DFT results

At the r2SCAN+rVV10 level, the Mg (0001)–BaF2 (111) interface shows an interface distance d_int of 2.36 Å.

According to DFT (PBEsol), CrGe2 (chromium germanide) [I4/mmm, no. 139] has an enthalpy of formation of -0.03 eV per atom.

At the HSE06 with spin–orbit coupling level, the Si0.46875Ge0.40625Sn0.125/SiGe (Ge fraction 0.53125) heterojunction on Ge(001) shows a conduction-band edge of Si0.46875Ge0.53125 above that of Si0.46875Ge0.40625Sn0.125 of -0.180 eV, a valence-band edge of Si0.46875Ge0.40625Sn0.125 above that of Si0.46875Ge0.53125 of 0.0707 eV, a theoretical Eg(Si0.46875Ge0.40625Sn0.125) of 0.790 eV and a theoretical Eg(Si0.46875Ge0.53125) of 0.681 eV.

At the r2SCAN+rVV10 with HSE06 band edges level, PbF2 (111) covered by Ba2NF (0001) shows a valence-band edge of Ba2NF above that of PbF2 of 4.00 eV and a conduction-band edge of Ba2NF above that of PbF2 of 0.415 eV.

At the r2SCAN+rVV10 level, a two-layer CoBr2 slab (remark: this method failed a lab check: normal stiffness) shows a normal stiffness of 44.3 GPa/nm.

According to dielectric-dependent PBE0, amorphous Sr0.5Ta0.5O1.5N0.17 on 4H-SiC (remark: a learned potential made the glass) has a theoretical Eg (insulator) of 5.61 eV.

According to r2SCAN+rVV10, LaCu2 (10-10)/MoO3 (100) has a minimum distance across the interface d_min of 1.93 Å and an interfacial dipole of -3.66 eV.

According to r2SCAN+rVV10 with HSE06 band edges, BaH2 (001) covered by RuAl2 (001) has a valence-band edge of RuAl2 above that of BaH2 of 2.70 eV and a conduction-band edge of RuAl2 above that of BaH2 of -0.591 eV.